Task: estimate the r2SCAN result for Ga4 Mn8 Y1 (I-4m2, No. 119).
Answer: ρ_calc 6.46 g/cm³, decomposition energy (negative if stable) 106 meV per atom, energy of cohesion 3.36 eV/atom and total DOS at the Fermi energy 1.01 per eV per atom